{"formula": "Co6PtPd", "sg": "P4/mmm", "xc": "PW91", "density of states within about 0.2 eV of the Fermi level [states/eV per atom]": 1.126, "spin polarisation near the Fermi level [%]": -71.95, "largest spin moment on one atom [μB]": 1.796}
{"formula": "Nb2Si3C5", "sg": "R3m, no. 160", "xc": "DFT-PBE", "density of states within about 0.2 eV of the Fermi level [states/eV per atom]": 0.239}
{"formula": "NbSi2CGe2", "sg": "P3m1, no. 156", "xc": "DFT-PBE", "density of states within about 0.2 eV of the Fermi level [states/eV per atom]": 0.394}
{"formula": "TaRe", "sg": "Cmmm, no. 65", "case": "+1% uniaxial deformation along [010], cell otherwise fixed", "xc": "DFT-PBE", "density of states within about 0.2 eV of the Fermi level [states/eV per atom]": 0.508, "mean Fermi velocity [10⁵ m/s]": 7.013, "energy relative to the unstrained cell [meV/atom]": 2.208, "uniaxial stress, positive in tension [GPa]": 4.137}
{"formula": "W6PtAl", "sg": "Pm-3, no. 200", "xc": "DFT-PBE", "density of states within about 0.2 eV of the Fermi level [states/eV per atom]": 0.432}
{"formula": "Ga2BAsSb2", "sg": "Imm2, no. 44", "xc": "DFT-PBE", "density of states within about 0.2 eV of the Fermi level [states/eV per atom]": 0.082}
{"formula": "La2FeScO6", "sg": "P4/mmm, no. 123", "xc": "DFT-PBEsol", "density of states within about 0.2 eV of the Fermi level [states/eV per atom]": 0.394, "spin polarisation near the Fermi level [%]": -77.37}
{"formula": "HfZrSiGe", "sg": "Pm, no. 6", "case": "-2% (001) biaxial strain", "xc": "DFT (LDA)", "density of states within about 0.2 eV of the Fermi level [states/eV per atom]": 0.308}
{"formula": "TiCuBi", "sg": "P63/mmc, no. 194", "xc": "DFT-r2SCAN", "density of states within about 0.2 eV of the Fermi level [states/eV per atom]": 0.567, "spin polarisation near the Fermi level [%]": 43.46, "largest spin moment on one atom [μB]": 0.977}
{"formula": "Ag2PtZn", "sg": "P4/mmm, no. 123", "xc": "DFT-PBEsol", "density of states within about 0.2 eV of the Fermi level [states/eV per atom]": 0.329}
{"formula": "B2 W0.5Mo0.5", "sg": "Pm-3m, no. 221", "xc": "optB88-vdW", "density of states within about 0.2 eV of the Fermi level [states/eV per atom]": 0.535}
{"formula": "TiSeTe", "sg": "P-6m2, no. 187", "xc": "optB88-vdW", "density of states within about 0.2 eV of the Fermi level [states/eV per atom]": 0.533}